At the transition-state theory on HSE06-D3(BJ)//r2SCAN+rVV10 (no better than guessing on published processes) level, the initial uptake of bis(acetylacetonato)dicarbonylruthenium with no inhibitor on amorphous MoO$_{3}$ surface (4.1 OH nm⁻²) representing the native oxide on Mo relative to the amorphous SiO$_{2}$ surface (4.1 OH nm⁻²) (precursor partial pressure 10 Pa) (remark: r2SCAN+rVV10 missed its lab check on sticking probabilities; first steps on ideal surfaces, not a film's selectivity; one patch of a glass that a learned potential made; the limits are for a further step that takes 1 s or no time; the slab has a lower form; this approach missed its lab check on selectivity; uptake on SiO2 is rough; uptake on oxidised Mo is rough) shows a lower limit of log10 of the uptake rate on oxidised Mo over that on SiO2 (150 °C) of -1.9 and a upper limit of log10 of the uptake rate on oxidised Mo over that on SiO2 (150 °C) of 5.0.